Computed values

Q: What does DFT-r2SCAN give for Pd4Au3 [C2/m]?
A: The transport spin polarization (negative if minority spins dominate) is 0.00 %, the smallest principal plasma frequency is 4.51 eV, the free-carrier plasma frequency along the direction where it is highest is 5.00 eV, the bulk resistivity times mean free path, ρ_0λ is 10.6 10⁻¹⁶ Ω m², the resistivity–mean free path product along the most favorable axis is 9.9 10⁻¹⁶ Ω m² and the ρλ figure of merit along the least favorable axis is 11.4 10⁻¹⁶ Ω m².

Q: What does DFT-r2SCAN give for Sc2CoAl8 [P4/mmm]?
A: The transport spin polarization (negative if minority spins dominate) is 0.00 %, the smallest principal plasma frequency is 2.82 eV, the free-carrier plasma frequency along the direction where it is highest is 4.88 eV, the bulk resistivity times mean free path, ρ_0λ is 17.4 10⁻¹⁶ Ω m², the resistivity–mean free path product along the most favorable axis is 14.1 10⁻¹⁶ Ω m² and the ρλ figure of merit along the least favorable axis is 32.5 10⁻¹⁶ Ω m².

Task: estimate the DFT-r2SCAN result for YHf3N4 [P63/mmc].
Answer: transport spin polarization (negative if minority spins dominate) 0.00 %, smallest principal plasma frequency 4.67 eV, free-carrier plasma frequency along the direction where it is highest 6.37 eV, bulk resistivity times mean free path, ρ_0λ 12.8 10⁻¹⁶ Ω m², resistivity–mean free path product along the most favorable axis 9.5 10⁻¹⁶ Ω m² and ρλ figure of merit along the least favorable axis 15.5 10⁻¹⁶ Ω m²

Q: What does DFT-r2SCAN give for Cu2PSe4 [I-42m]?
A: The transport spin polarization (negative if minority spins dominate) is 0.00 %, the smallest principal plasma frequency is 2.18 eV, the free-carrier plasma frequency along the direction where it is highest is 2.39 eV, the bulk resistivity times mean free path, ρ_0λ is 21.2 10⁻¹⁶ Ω m², the resistivity–mean free path product along the most favorable axis is 20.2 10⁻¹⁶ Ω m² and the ρλ figure of merit along the least favorable axis is 23.6 10⁻¹⁶ Ω m².

Q: What does DFT-r2SCAN give for CrB-type ScSi [Cmcm]?
A: The transport spin polarization (negative if minority spins dominate) is 0.00 %, the smallest principal plasma frequency is 2.37 eV, the free-carrier plasma frequency along the direction where it is highest is 5.92 eV, the bulk resistivity times mean free path, ρ_0λ is 14.9 10⁻¹⁶ Ω m², the resistivity–mean free path product along the most favorable axis is 7.0 10⁻¹⁶ Ω m² and the ρλ figure of merit along the least favorable axis is 41.7 10⁻¹⁶ Ω m².

Task: estimate the DFT-r2SCAN result for Mg2Pd2Ga [C2/c].
Answer: transport spin polarization (negative if minority spins dominate) 0.00 %, smallest principal plasma frequency 3.73 eV, free-carrier plasma frequency along the direction where it is highest 6.27 eV, bulk resistivity times mean free path, ρ_0λ 17.1 10⁻¹⁶ Ω m², resistivity–mean free path product along the most favorable axis 10.7 10⁻¹⁶ Ω m² and ρλ figure of merit along the least favorable axis 25.0 10⁻¹⁶ Ω m²

Q: What does r2SCAN+rVV10 give for SrGaGe [P63/mmc]?
A: The transport spin polarization (negative if minority spins dominate) is 0.00 %, the root-mean-square band velocity at E_F is 4.75 10⁵ m/s, the smallest principal plasma frequency is 2.42 eV, the bulk resistivity times mean free path, ρ_0λ is 30.5 10⁻¹⁶ Ω m², the resistivity–mean free path product along the most favorable axis is 22.8 10⁻¹⁶ Ω m² and the ρλ figure of merit along the least favorable axis is 36.8 10⁻¹⁶ Ω m².

Task: estimate the DFT-r2SCAN result for Nb2S [C2/m].
Answer: transport spin polarization (negative if minority spins dominate) 0.00 %, smallest principal plasma frequency 2.44 eV, free-carrier plasma frequency along the direction where it is highest 2.78 eV, bulk resistivity times mean free path, ρ_0λ 22.5 10⁻¹⁶ Ω m², resistivity–mean free path product along the most favorable axis 20.6 10⁻¹⁶ Ω m² and ρλ figure of merit along the least favorable axis 24.8 10⁻¹⁶ Ω m²

Task: estimate the DFT-r2SCAN result for A15 Mo3Os [Pm-3n].
Answer: transport spin polarization (negative if minority spins dominate) 0.00 %, smallest principal plasma frequency 5.09 eV, free-carrier plasma frequency along the direction where it is highest 5.09 eV, bulk resistivity times mean free path, ρ_0λ 8.3 10⁻¹⁶ Ω m², resistivity–mean free path product along the most favorable axis 8.3 10⁻¹⁶ Ω m² and ρλ figure of merit along the least favorable axis 8.3 10⁻¹⁶ Ω m²

Task: estimate the r2SCAN+rVV10 result for Bi3Se4 [R-3m].
Answer: transport spin polarization (negative if minority spins dominate) 0.00 %, root-mean-square band velocity at E_F 5.40 10⁵ m/s, smallest principal plasma frequency 1.83 eV, bulk resistivity times mean free path, ρ_0λ 30.4 10⁻¹⁶ Ω m², resistivity–mean free path product along the most favorable axis 24.7 10⁻¹⁶ Ω m² and ρλ figure of merit along the least favorable axis 55.9 10⁻¹⁶ Ω m²

Q: What does DFT-r2SCAN give for MoCr3 [Cmcm]?
A: The transport spin polarization (negative if minority spins dominate) is 2 %, the smallest principal plasma frequency is 3.94 eV, the free-carrier plasma frequency along the direction where it is highest is 4.00 eV, the bulk resistivity times mean free path, ρ_0λ is 19.4 10⁻¹⁶ Ω m², the resistivity–mean free path product along the most favorable axis is 19.0 10⁻¹⁶ Ω m² and the ρλ figure of merit along the least favorable axis is 19.8 10⁻¹⁶ Ω m².

Q: What does DFT-r2SCAN give for Hf2GaSb3 [P-4m2]?
A: The transport spin polarization (negative if minority spins dominate) is 0.00 %, the smallest principal plasma frequency is 2.15 eV, the free-carrier plasma frequency along the direction where it is highest is 4.78 eV, the bulk resistivity times mean free path, ρ_0λ is 20.8 10⁻¹⁶ Ω m², the resistivity–mean free path product along the most favorable axis is 15.3 10⁻¹⁶ Ω m² and the ρλ figure of merit along the least favorable axis is 74.9 10⁻¹⁶ Ω m².

Task: estimate the DFT-r2SCAN result for δ-TaN [Fm-3m].
Answer: transport spin polarization (negative if minority spins dominate) 0.00 %, smallest principal plasma frequency 10.51 eV, free-carrier plasma frequency along the direction where it is highest 10.51 eV, bulk resistivity times mean free path, ρ_0λ 5.1 10⁻¹⁶ Ω m², resistivity–mean free path product along the most favorable axis 5.1 10⁻¹⁶ Ω m² and ρλ figure of merit along the least favorable axis 5.1 10⁻¹⁶ Ω m²

Q: What does DFT-r2SCAN give for IrAl3 [P63/mmc]?
A: The transport spin polarization (negative if minority spins dominate) is 0.00 %, the smallest principal plasma frequency is 3.36 eV, the free-carrier plasma frequency along the direction where it is highest is 3.60 eV, the bulk resistivity times mean free path, ρ_0λ is 27.6 10⁻¹⁶ Ω m², the resistivity–mean free path product along the most favorable axis is 19.7 10⁻¹⁶ Ω m² and the ρλ figure of merit along the least favorable axis is 34.5 10⁻¹⁶ Ω m².

Task: estimate the DFT-r2SCAN result for Ti3Ru4Si [R-3m].
Answer: transport spin polarization (negative if minority spins dominate) 0.00 %, smallest principal plasma frequency 0.59 eV, free-carrier plasma frequency along the direction where it is highest 0.63 eV, bulk resistivity times mean free path, ρ_0λ 299.6 10⁻¹⁶ Ω m², resistivity–mean free path product along the most favorable axis 286.2 10⁻¹⁶ Ω m² and ρλ figure of merit along the least favorable axis 330.8 10⁻¹⁶ Ω m²

Task: estimate the r2SCAN+rVV10 result for LiSb4Te7 [P-3m1].
Answer: transport spin polarization (negative if minority spins dominate) 0.00 %, root-mean-square band velocity at E_F 3.63 10⁵ m/s, smallest principal plasma frequency 1.00 eV, bulk resistivity times mean free path, ρ_0λ 65.9 10⁻¹⁶ Ω m², resistivity–mean free path product along the most favorable axis 50.2 10⁻¹⁶ Ω m² and ρλ figure of merit along the least favorable axis 174.2 10⁻¹⁶ Ω m²

Task: estimate the DFT-r2SCAN result for AcPd2Si2 [C2/c].
Answer: transport spin polarization (negative if minority spins dominate) 0.00 %, smallest principal plasma frequency 2.48 eV, free-carrier plasma frequency along the direction where it is highest 4.35 eV, bulk resistivity times mean free path, ρ_0λ 19.0 10⁻¹⁶ Ω m², resistivity–mean free path product along the most favorable axis 14.4 10⁻¹⁶ Ω m² and ρλ figure of merit along the least favorable axis 33.4 10⁻¹⁶ Ω m²

Q: What does DFT-r2SCAN give for Zr5CuSn3 [P63/mcm]?
A: The transport spin polarization (negative if minority spins dominate) is 0.00 %, the smallest principal plasma frequency is 1.83 eV, the free-carrier plasma frequency along the direction where it is highest is 3.62 eV, the bulk resistivity times mean free path, ρ_0λ is 21.0 10⁻¹⁶ Ω m², the resistivity–mean free path product along the most favorable axis is 11.1 10⁻¹⁶ Ω m² and the ρλ figure of merit along the least favorable axis is 37.8 10⁻¹⁶ Ω m².

Q: What does DFT-r2SCAN give for molybdenum borosilicide (Mo5SiB2) [I4/mcm]?
A: The transport spin polarization (negative if minority spins dominate) is 0.00 %, the smallest principal plasma frequency is 4.51 eV, the free-carrier plasma frequency along the direction where it is highest is 4.96 eV, the bulk resistivity times mean free path, ρ_0λ is 10.4 10⁻¹⁶ Ω m², the resistivity–mean free path product along the most favorable axis is 8.9 10⁻¹⁶ Ω m² and the ρλ figure of merit along the least favorable axis is 11.4 10⁻¹⁶ Ω m².

Task: estimate the DFT-r2SCAN result for AuTl2Sn3 [Cm].
Answer: transport spin polarization (negative if minority spins dominate) 0.00 %, smallest principal plasma frequency 3.71 eV, free-carrier plasma frequency along the direction where it is highest 4.91 eV, bulk resistivity times mean free path, ρ_0λ 20.2 10⁻¹⁶ Ω m², resistivity–mean free path product along the most favorable axis 17.1 10⁻¹⁶ Ω m² and ρλ figure of merit along the least favorable axis 28.5 10⁻¹⁶ Ω m²

Q: What does DFT-r2SCAN give for Ta4Ru [R-3m]?
A: The transport spin polarization (negative if minority spins dominate) is 0.00 %, the smallest principal plasma frequency is 4.67 eV, the free-carrier plasma frequency along the direction where it is highest is 5.44 eV, the bulk resistivity times mean free path, ρ_0λ is 11.6 10⁻¹⁶ Ω m², the resistivity–mean free path product along the most favorable axis is 10.7 10⁻¹⁶ Ω m² and the ρλ figure of merit along the least favorable axis is 14.1 10⁻¹⁶ Ω m².

Q: What does r2SCAN+rVV10 give for L10 PdCd?
A: The transport spin polarization (negative if minority spins dominate) is 0.00 %, the root-mean-square band velocity at E_F is 12.06 10⁵ m/s, the smallest principal plasma frequency is 6.35 eV, the bulk resistivity times mean free path, ρ_0λ is 11.7 10⁻¹⁶ Ω m², the resistivity–mean free path product along the most favorable axis is 8.4 10⁻¹⁶ Ω m² and the ρλ figure of merit along the least favorable axis is 14.6 10⁻¹⁶ Ω m².

Task: estimate the DFT-r2SCAN result for Li6Hg3Tl [P21/m].
Answer: transport spin polarization (negative if minority spins dominate) 0.00 %, smallest principal plasma frequency 4.31 eV, free-carrier plasma frequency along the direction where it is highest 5.46 eV, bulk resistivity times mean free path, ρ_0λ 16.4 10⁻¹⁶ Ω m², resistivity–mean free path product along the most favorable axis 13.5 10⁻¹⁶ Ω m² and ρλ figure of merit along the least favorable axis 20.2 10⁻¹⁶ Ω m²

Task: estimate the DFT-r2SCAN result for Rh2SnAs [P-6m2].
Answer: transport spin polarization (negative if minority spins dominate) 0.00 %, smallest principal plasma frequency 4.29 eV, free-carrier plasma frequency along the direction where it is highest 7.04 eV, bulk resistivity times mean free path, ρ_0λ 9.7 10⁻¹⁶ Ω m², resistivity–mean free path product along the most favorable axis 7.7 10⁻¹⁶ Ω m² and ρλ figure of merit along the least favorable axis 19.8 10⁻¹⁶ Ω m²

Task: estimate the r2SCAN+rVV10 result for LiTa2Se4 [P-3m1].
Answer: transport spin polarization (negative if minority spins dominate) 0.00 %, root-mean-square band velocity at E_F 3.40 10⁵ m/s, smallest principal plasma frequency 0.83 eV, bulk resistivity times mean free path, ρ_0λ 27.0 10⁻¹⁶ Ω m², resistivity–mean free path product along the most favorable axis 18.8 10⁻¹⁶ Ω m² and ρλ figure of merit along the least favorable axis 207.4 10⁻¹⁶ Ω m²

Task: estimate the DFT-r2SCAN result for BaHg2Bi [Fm-3m].
Answer: transport spin polarization (negative if minority spins dominate) 0.00 %, smallest principal plasma frequency 4.68 eV, free-carrier plasma frequency along the direction where it is highest 4.68 eV, bulk resistivity times mean free path, ρ_0λ 15.6 10⁻¹⁶ Ω m², resistivity–mean free path product along the most favorable axis 15.6 10⁻¹⁶ Ω m² and ρλ figure of merit along the least favorable axis 15.6 10⁻¹⁶ Ω m²

Q: What does r2SCAN+rVV10 give for NbAu3 [P4/mmm]?
A: The transport spin polarization (negative if minority spins dominate) is 0.00 %, the root-mean-square band velocity at E_F is 7.26 10⁵ m/s, the smallest principal plasma frequency is 4.61 eV, the bulk resistivity times mean free path, ρ_0λ is 9.3 10⁻¹⁶ Ω m², the resistivity–mean free path product along the most favorable axis is 7.6 10⁻¹⁶ Ω m² and the ρλ figure of merit along the least favorable axis is 16.6 10⁻¹⁶ Ω m².

Task: estimate the DFT-r2SCAN result for Y2AlSi2 [Immm].
Answer: transport spin polarization (negative if minority spins dominate) 0.00 %, smallest principal plasma frequency 3.11 eV, free-carrier plasma frequency along the direction where it is highest 5.10 eV, bulk resistivity times mean free path, ρ_0λ 17.7 10⁻¹⁶ Ω m², resistivity–mean free path product along the most favorable axis 11.8 10⁻¹⁶ Ω m² and ρλ figure of merit along the least favorable axis 26.1 10⁻¹⁶ Ω m²

Task: estimate the DFT-r2SCAN result for fluorite-type cobalt disilicide [Fm-3m].
Answer: transport spin polarization (negative if minority spins dominate) 0.00 %, smallest principal plasma frequency 6.54 eV, free-carrier plasma frequency along the direction where it is highest 6.54 eV, bulk resistivity times mean free path, ρ_0λ 9.3 10⁻¹⁶ Ω m², resistivity–mean free path product along the most favorable axis 9.3 10⁻¹⁶ Ω m² and ρλ figure of merit along the least favorable axis 9.3 10⁻¹⁶ Ω m²

Q: What does DFT-r2SCAN give for Y4Zn3Ga [Pmm2]?
A: The transport spin polarization (negative if minority spins dominate) is 5 %, the smallest principal plasma frequency is 1.95 eV, the free-carrier plasma frequency along the direction where it is highest is 4.55 eV, the bulk resistivity times mean free path, ρ_0λ is 16.9 10⁻¹⁶ Ω m², the resistivity–mean free path product along the most favorable axis is 10.1 10⁻¹⁶ Ω m² and the ρλ figure of merit along the least favorable axis is 47.7 10⁻¹⁶ Ω m².

Task: estimate the DFT-r2SCAN result for Zr3Te [I-4].
Answer: transport spin polarization (negative if minority spins dominate) 0.00 %, smallest principal plasma frequency 1.20 eV, free-carrier plasma frequency along the direction where it is highest 1.43 eV, bulk resistivity times mean free path, ρ_0λ 44.4 10⁻¹⁶ Ω m², resistivity–mean free path product along the most favorable axis 40.8 10⁻¹⁶ Ω m² and ρλ figure of merit along the least favorable axis 53.6 10⁻¹⁶ Ω m²

Q: What does DFT-r2SCAN give for Ti3B4 [Immm]?
A: The transport spin polarization (negative if minority spins dominate) is 0.00 %, the smallest principal plasma frequency is 3.21 eV, the free-carrier plasma frequency along the direction where it is highest is 5.17 eV, the bulk resistivity times mean free path, ρ_0λ is 14.2 10⁻¹⁶ Ω m², the resistivity–mean free path product along the most favorable axis is 8.6 10⁻¹⁶ Ω m² and the ρλ figure of merit along the least favorable axis is 21.4 10⁻¹⁶ Ω m².